Computed values

- cubic V-Mn compound V₃Mn (110) in Fm3̄m, no. 225, 6.1 Å film: BLYP work function 3.89 eV
- tetragonal calcium lanthanum sulfide (CaLa₅S₈) in I4̄, no. 82: PBEsol density of states within about 0.4 eV of the Fermi level 0.526 states/eV per atom
- IrPt3Ge4 in Pm, neutral Ir vacancy, 32-atom cell, from the pure elements: PBEsol formation energy 0.96 eV
- triclinic TaMo₃S₄Se₄ in P1, no. 1, Te_Se center (site 3 of 4), 1 in 8: r²SCAN+rVV10 substitution energy 0.70 eV
- zirconium nitride (Zr₄N₅), (100)-oriented slab, about 11 Å thick: WC density of states within about 0.2 eV of the Fermi level 0.156 states/eV per atom
- InSiTe3 in P-31m, Tl substituting for Si, 16.7% Tl: HSE06+D3(BJ) calculated widest gap near the Fermi level 0.304 eV, calculated gap between filled and empty levels 0.000 eV
- tetragonal lanthanum manganese ruthenium phosphide (LaMnRuP₂) in I4̄m2, no. 119, V_La× center, 25-atom cell: rev-vdW-DF2 density of states within about 0.4 eV of the Fermi level 0.754 states/eV per atom
- tetragonal Cu₃SbSe₄ in I4̄2m, no. 121: r2SCAN density of states within about 0.4 eV of the Fermi level 0.333 states/eV per atom
- ZrTi2Nb6 in C2/m, (110) surface, 8.3 Å film: WC density of states within about 0.2 eV of the Fermi level 1.243 states/eV per atom
- TiNbMoAl in P4mm, (110) surface, 4.6 Å film: r2SCAN density of states within about 0.2 eV of the Fermi level 1.163 states/eV per atom
- tetragonal Ba-Ag-Bi compound BaAgBi (100) in P4/nmm, no. 129, 7.5 Å film: r²SCAN+D3(BJ)-ATM ionization potential 3.41 eV
- rhombohedral zinc indium oxide (Zn₂In₂O₅) in R3m, no. 160, (112̄0)-oriented surface, 3.4 Å film: HSE06 ionization potential 6.64 eV
- monoclinic ordered Ga₂Se₀.₅S₁.₅Te in Cm, no. 8: PBEsol shear modulus (Hill average) 18.99 GPa, Young's modulus (Hill average) 46.13 GPa, highest zone-centre vibration of the computed cell 363.2 cm⁻¹, energy of mixing from Ga2Se2Te and Ga2S2Te in the I41md structure 0.342 meV/atom, Poisson's ratio (Hill average) 0.214, longitudinal speed of sound in a polycrystal 3.387 km/s
- hexagonal calcium indium nitride (Ca₃InN₃) in P6₃/m, no. 176, Hᵢ× center, 28-atom cell, from the pure elements: HSE06 (remark: doubtful: it includes the strain energy of another functional's geometry) formation energy -0.38 eV
- Sr2PdAg in Fm-3m, (110) surface, 7.9 Å film: mTASK density of states within about 0.2 eV of the Fermi level 0.467 states/eV per atom
- monoclinic tantalum niobium oxide (TaNbO₅) in C2, no. 5, H_O center (site 1 of 6), 1 in 20: r²SCAN+D3(BJ) substitution energy 5.12 eV
- orthorhombic silver iron tin sulfide (Ag₂FeSnS₄) in Fmm2, no. 42: PBEsol+U largest spin moment on one atom 3.565 μB
- orthorhombic Ag-Cu compound Ag₂Cu (110) in Fmmm, no. 69, 7.6 Å film: r2SCAN work function 4.14 eV
- tetragonal ordered SrMgSi₀.₅Ge₀.₅ in P4mm, no. 99, V_Si× center, 24-atom cell, from the pure elements: HSE06 (remark: doubtful: it includes the strain energy of another functional's geometry) formation energy 2.50 eV
- tetragonal Pt-Au compound Pt₂Au (110) in I4/mmm, no. 139, 9.9 Å film: vdW-DF-cx work function 5.75 eV
- tetragonal Mn-Al compound MnAl₃ in I4/mmm, no. 139, Zn_Al center (site 1 of 2), 1 in 27: r2SCAN substitution energy 0.05 eV
- trigonal calcium zinc phosphide (CaZn₂P₂) in P3̄m1, no. 164, (101̄1)-oriented surface, 6.1 Å film: vdW-DF2 electron affinity 4.00 eV
- ScAuZnAl in F-43m: PET-MAD-S 1.6 (machine-learned potential) bulk modulus 97 GPa
- Ti2TaFe in P4/mmm: HSE06 density of states within about 0.2 eV of the Fermi level 0.566 states/eV per atom, mean Fermi velocity 4.224 10⁵ m/s
- rhombohedral Ga₂B₅P₆Sb in R3m, no. 160, Sb_Ga× center (3-fold site), 42-atom cell, from the pure elements: HSE06 (remark: doubtful: it includes the strain energy of another functional's geometry) formation energy 3.29 eV
- tetragonal zinc indium tin antimonide (ZnIn₂SnSb₄) in I4̄2m, no. 121, (100)-oriented surface, 16.0 Å film: MS0 calculated band gap 0.39 eV
- rhombohedral Cd₂InSbO₆ in R3, no. 146: r2SCAN calculated widest gap near the Fermi level 1.378 eV, calculated gap between filled and empty levels 1.378 eV
- MnWO4 in P-1, neutral Mn-on-W antisite, 36-atom cell: PBEsol density of states within about 0.4 eV of the Fermi level 0.305 states/eV per atom, spin polarisation near the Fermi level -1.11 %, net spin moment of the cell 2.751 μB, largest spin moment on one atom 4.069 μB
- orthorhombic ordered Mg₀.₂₅Cd₀.₅Hg₀.₂₅Te in Amm2, no. 38, Ga_Cd center, 1 in 8: PBEsol calculated widest gap near the Fermi level 0.238 eV, calculated gap between filled and empty levels 0.000 eV
- monoclinic Ca-Cu-In compound CaCu₄In₈ in C2/m, no. 12, Cu_In× center (10-fold site), 26-atom cell, from the pure elements: SevenNet-l3i5 (machine-learned potential) formation energy -0.25 eV
- rhombohedral Ir-Rh compound IrRh₄ in R3̄m, no. 166, Ag_Rh center (next to 3 Ir and 9 Rh), 1 in 28: PBEsol substitution energy 1.22 eV
- monoclinic Pt-Ni-Cu-Al compound Pt₂NiCuAl₆ (010) in Cm, no. 8, 8.3 Å film: r2SCAN work function 4.76 eV